Computed values

amorphous InGaZnO4 (a-InGaZnO4), O atom (bonded to 1 Ga and 2 Zn at 1.80 to 1.95 Å), melt-quench model no. 2, without defects by r²SCAN (remark: such values missed their lab check; a learned potential made the glass) => C_Q(¹⁷O) 5.00 MHz, electric field gradient asymmetry parameter 0.41
a-HfO2 (6.7 OH/nm²), PCl3 adsorbed, supercell area of 1.19 nm² by rev-vdW-DF2//r²SCAN+rVV10 (remark: not checked against measurements; one patch of a glass that a learned potential made) => adsorption energy of the intact molecule, negative when bound -0.68 eV
the reaction CH3Cl* → CH3* + Cl* on Al-terminated Al3Ta(110) by rev-vdW-DF2 (remark: this method missed its lab check) => reaction barrier measured from the adsorbed reactant 0.61 eV, transition-state energy relative to the gas-phase reactant 0.26 eV
aqueous-phase scission of the hafnium–oxygen bond in Hf(OH)3-OHf(OH)3 (a molecular model for HfO2) by the H2PO4⁻ ion, 3 added explicit waters, c(etchant) = 1 mol/L, via initial addition of the new group to the metal by LC-ωPBE-D3(BJ)/SMD//B3LYP-D4 (remark: this method missed its lab check; the change with temperature is unreliable; the metal has fewer neighbors than in many solids, so may react far more easily than its film; the metal may hold too few waters; ωB97M-V's barriers on metals are below measured ones; forms with a further bridge, which can be much lower, were left out) => log10 of the reaction rate per bond in 1/s from the Eyring equation at 80 °C with 1 M etchant 2.1, log10 of the reaction rate per bond in 1/s from the Eyring equation at 160 °C with 1 M etchant 3.8
gas-phase reaction Si2Cl6 → SiCl4 + SiCl2 by transition-state theory on CCSD(T)//PBE0-D3(BJ) with Lindemann falloff (remark: the same calculation in ωB97M-V missed its lab check on main-group rates) => log10(k/s⁻¹) at 300 °C and 100 Pa N2 -4.8
amorphous Ga2O3 (a-Ga2O3), H atom (nearest O at 0.988 and 2.83 Å; its O has Ga at 1.93 Å (which has 4 O), Ga at 1.94 Å (4 O)) at an O vacancy holding two H (charge +1; as one H on metal and a hydroxyl; the missing O was bonded to 3 Ga; nearest metals Ga at 1.9 Å, Ga at 1.9 Å, Ga at 2.5 Å, Ga at 3.3 Å and Ga at 3.5 Å) by LAK on r²SCAN geometries (remark: a learned potential made the glass; this form is never the stable one in HSE06) => spin-up minus spin-down s-electron count in the atomic PAW sphere -0.002 electrons
monolayer H-MoTe2 on a polar monolayer of CuInP2S6, √3×√3 on 1×1 cells, rotated by 30°, the polar layer strained to fit by r²SCAN+rVV10 (remark: not checked against measurements) => equibiaxial strain in the CuInP2S6 layer 0.63 %, magnitude of the electrostatic potential step across a lone CuInP2S6 layer on this lattice 0.488 V, biaxial strain of the H-MoTe2 layer 0 %
Ga-Zn-O in the amorphous phase (Ga:Zn at. ratio 1:1), O atom (bonded to 1 Ga and 3 Zn; 2.60 Å from the defect) at an O vacancy holding one H (charge -1; as H on metal; the missing O was bonded to 3 Ga; nearest metals Ga at 1.8 Å, Ga at 1.9 Å, Ga at 2.3 Å, Zn at 3.1 Å and Zn at 3.2 Å) by r²SCAN (remark: such values missed their lab check; a learned potential made the glass; metals trap two of the electrons, and in HSE06 such forms are almost never as stable as charge +1) => C_Q(¹⁷O) 2.86 MHz, electric field gradient asymmetry parameter 0.65
Gd-doped polar orthorhombic Hf0.5Zr0.5O2 (Pca2₁) with Gd on 6.25% of cation sites and charge-compensating vacancies on 1.56% of O sites, (001) film, -2% biaxial strain, Hf15Zr15Gd2O63 SQS cell, single domain, axis 1 = long axis, axis 3 ∥ P (fluorite reference) by r²SCAN+rVV10 (remark: not checked against measurements) => elastic stiffness constant C11 432 GPa, elastic stiffness constant C22 383 GPa, elastic stiffness constant C33 404 GPa, elastic stiffness constant C23 142 GPa, elastic stiffness constant C13 140 GPa, elastic stiffness constant C12 193 GPa
gaseous MnOBr⁺, sextet, rearranged, cation of: bromooxomanganese by ωB97X-D3(BJ) => Mn partial atomic charge (Hirshfeld) 0.98 e, O partial atomic charge (Hirshfeld) -0.25 e, Br partial atomic charge (Hirshfeld) 0.27 e, integrated spin density on the Mn atom (Hirshfeld partitioning) 4.67, integrated spin density on the O atom (Hirshfeld partitioning) 0.18, integrated spin density on the Br atom (Hirshfeld partitioning) 0.14
atomic Ni overlayer on the Al-Ni co-terminated (110) face of NiAl, A = 0.94 nm² by RPBE//rev-vdW-DF2 (remark: not checked against measurements) => E_f per adsorbate at 1.1 nm⁻² (average, referenced to bulk Ni) 0.87 eV, E_f per adsorbate at 17.0 nm⁻² (average, referenced to bulk Ni) 0.10 eV, E_f per adsorbate at 19.2 nm⁻² (average, referenced to bulk Ni) 0.19 eV
gaseous TaH, name: tantalum monohydride by PBE0-D3(BJ)//ωB97X-D3(BJ) (remark: not checked against measurements) => VDE (anion) 0.96 eV